Simulation summary

hybrid DFT (HSE06) predicts that the (Na<sub>Zn</sub>–N<sub>O</sub>) defect complex in wurtzite zinc oxide (charge +2, spin 1, about C1 symmetry, nucleus: Zn with 3 O at 1.92 to 1.94 Å and 1 N at 2.10 Å, 2.1 Å from the atom with the most spin) has a zinc-67 nuclear quadrupole coupling constant (NQCC) of 34.7 MHz, a η of 0.17, an atomic spin population (Voronoi partitioning) of 0.053 electrons, a s-orbital spin population in the atom's PAW sphere of 0.003 electrons, a local p-channel spin population (PAW-sphere projection) of 0.021 electrons and an integrated d spin density inside the atomic PAW sphere of 0.026 electrons.